Computed values

DFT-r2SCAN predicts that La6UO12 [R-3] (temperature: 300) has a proportion of the phonon thermal conductivity due to interband tunnelling at 300 K in r2SCAN of 9 % and a four-phonon (4ph) share of scattering among the phonons responsible for heat transport at 300 K from the Peierls–Boltzmann equation in r2SCAN of 5 %.